DFT results

An F atom (bonded to C; one of 5 alike) of intact adsorbed hexafluoroacetylacetone (enol) on bare W(110) (coverage 0.88 per nm²) was studied in r²SCAN+rVV10, where its d(F–C) equals 1.34 Å and its z coordinate relative to the highest non-hydrogen atom of the slab without adsorbate equals 3.3 Å.